Computed values

[r2SCAN meta-GGA] lanthanum interstitial in amorphous Ta50N32O18, relaxed from the largest voids, mean over sites (remark: a learned potential made the glass): atoms-in-molecules (AIM) charge on La in its relaxed site = 1.99 e, atoms-in-molecules (AIM) volume of La at its stable site = 18.1 Å3, local moment on the La atom at its resting site = 0 Bohr magnetons, d_min(La–X) at rest, X = any neighbouring atom = 2.38 Å
[r2SCAN meta-GGA] hexagonal TiB2 (P6/mmm, No. 191), La_Ti: partial charge on lanthanum from Bader analysis = 1.13 e, La magnetic moment = 0 Bohr magnetons, V_rel = 18.2 Å3, minimum La-B distance = 2.51 Å, minimum La-Ti distance = 3.05 Å
[r2SCAN meta-GGA] hexagonal La2O3, Hf_La–V_La, charge 0, on the O site with 4 La at 2.37 to 2.45 Å: QTAIM charge of a single La atom 3.4 Å away from the defect centre = 2.07 e, net Bader charge of one oxygen atom located 3.4 Å from the center of the defect, for the lower-valued of 2 kinds of site there = -1.41 e, Bader charge on a single O atom at 3.4 Å from the defect centre, the higher of 2 distinct values there = -1.34 e, ⟨q_Bader⟩ over 2 O atoms at 3.5 Å from the defect centre = -1.38 e, net Bader charge of one oxygen atom located 3.9 Å from the center of the defect, for the lower-valued of 2 kinds of site there = -1.39 e, Bader charge on a single O atom at 3.9 Å from the defect centre, the higher of 2 distinct values there = -1.33 e
[r2SCAN meta-GGA] cubic RuSi (Pm-3m, No. 221), vacancy-mediated migration of lanthanum, on Ru's site, paired with a vacancy of Ru: Bader charge on La at the saddle point = 0.94 e, magnetic moment of La at the transition state = 0 Bohr magnetons, saddle-point relaxation volume = 25.3 Å3, shortest La–Si separation in the transition-state geometry = 2.56 Å, shortest La–Ru separation in the transition-state geometry = 2.98 Å
[r2SCAN meta-GGA] lanthanum interstitial in amorphous Ti47N33O20, relaxed from the largest voids, mean over sites (remark: a learned potential made the glass): atoms-in-molecules (AIM) charge on La at the saddle of the easiest diffusion jump = 1.81 e, Bader volume of La at the saddle point of the lowest-barrier hop = 19.0 Å3, La magnetic moment at the saddle point of the easiest hop = 0 Bohr magnetons, nearest-neighbor distance of La at the saddle point of the lowest-barrier hop = 2.31 Å